First-principles data

compound  space group  case  theory  remark  ΔE_sub [eV]
monoclinic Ni2PdSe2  C2/m  Pt substitutional on Ni, 1 in 16  DFT-HSE06  doubtful: it includes the strain energy of another functional's geometry  0.30